Compound & Space group & System & Theory & Electronic density of states near the Fermi level (within about 0.2 eV) [states/eV per atom] \\
\hline
PtTe & R-3m & sheet, 2 layers & rev-vdW-DF2 & 0.499 \\
ordered W$_{0.5}$Mo$_{0.5}$Te$_{2}$ & Pmn2$_{1}$ & two-dimensional (2D) nanosheet, 2 layers & DFT (LDA) & 0.245 \\